{"formula": "amorphous SiO2/largely crystalline HfO2 with an oxide layer of 50% Sr and 50% Zr, at 10.9×10¹⁴ cations/cm²", "xc": "r2SCAN with HSE06's opening", "remark": "a learned potential made the glass; this method failed its lab check", "calculated E_g(slab) [eV]": 4.915}
{"formula": "amorphous SiO2/largely crystalline HfO2 with an oxide layer whose cations are 75% Ho and 25% Ce", "xc": "r2SCAN with HSE06's opening", "remark": "a learned potential made the glass; 4f levels left out", "calculated E_g(slab) [eV]": 2.946}
{"formula": "amorphous SiO2/largely crystalline HfO2 with an oxide layer whose cations are 50% Al and 50% Po", "xc": "r2SCAN with HSE06's opening", "remark": "a learned potential made the glass", "calculated E_g(slab) [eV]": 3.833}
{"formula": "amorphous SiO2/largely crystalline HfO2 with an oxide layer whose cations are 75% Ti and 25% Lu", "xc": "r2SCAN with HSE06's opening", "remark": "a learned potential made the glass", "calculated E_g(slab) [eV]": 4.259}
{"formula": "amorphous SiO2/largely crystalline HfO2 with an oxide layer whose cations are 75% Sn and 25% Ga", "xc": "r2SCAN with HSE06's opening", "remark": "a learned potential made the glass", "calculated E_g(slab) [eV]": 3.740}
{"formula": "amorphous SiO2/largely crystalline HfO2 with an oxide layer whose cations are 50% In and 50% Zr", "xc": "r2SCAN with HSE06's opening", "remark": "a learned potential made the glass", "calculated E_g(slab) [eV]": 4.316}
{"formula": "amorphous SiO2/largely crystalline HfO2 with an oxide layer of 75% Dy and 25% Sm", "xc": "r2SCAN with HSE06's opening", "remark": "a learned potential made the glass; 4f levels left out", "calculated E_g(slab) [eV]": 5.000}
{"formula": "amorphous SiO2/largely crystalline HfO2 with an oxide layer whose cations are 75% Ba and 25% Ge", "xc": "r2SCAN with HSE06's opening", "remark": "a learned potential made the glass", "calculated E_g(slab) [eV]": 4.597}
{"formula": "amorphous SiO2/largely crystalline HfO2 with a layer of Tl oxide", "xc": "r2SCAN with HSE06's opening", "remark": "a learned potential made the glass", "calculated E_g(slab) [eV]": 3.563}
{"formula": "amorphous SiO2/largely crystalline HfO2 with an oxide layer whose cations are 75% Ca and 25% V", "xc": "r2SCAN with HSE06's opening", "remark": "a learned potential made the glass", "calculated E_g(slab) [eV]": 3.513}
{"formula": "amorphous SiO2/largely crystalline HfO2 with an oxide layer whose cations are 75% Li and 25% Ca", "xc": "r2SCAN with HSE06's opening", "remark": "a learned potential made the glass", "calculated E_g(slab) [eV]": 4.848}
{"formula": "amorphous SiO2/largely crystalline HfO2 with an oxide layer whose cations are 75% Ga and 25% Te", "xc": "r2SCAN with HSE06's opening", "remark": "a learned potential made the glass", "calculated E_g(slab) [eV]": 4.652}
{"formula": "amorphous SiO2/largely crystalline HfO2 with an oxide layer whose cations are 50% B and 50% Zr", "xc": "r2SCAN with HSE06's opening", "remark": "a learned potential made the glass", "calculated E_g(slab) [eV]": 5.081}
{"formula": "amorphous SiO2/largely crystalline HfO2 with a layer of V oxide", "xc": "r2SCAN with HSE06's opening", "remark": "a learned potential made the glass", "calculated E_g(slab) [eV]": 2.964}
{"formula": "amorphous SiO2/largely crystalline HfO2 with an oxide layer whose cations are 75% Rb and 25% Y", "xc": "r2SCAN with HSE06's opening", "remark": "a learned potential made the glass", "calculated E_g(slab) [eV]": 4.207}
{"formula": "amorphous SiO2/largely crystalline HfO2 with an oxide layer whose cations are 75% B and 25% Ag", "xc": "r2SCAN with HSE06's opening", "remark": "a learned potential made the glass", "calculated E_g(slab) [eV]": 4.344}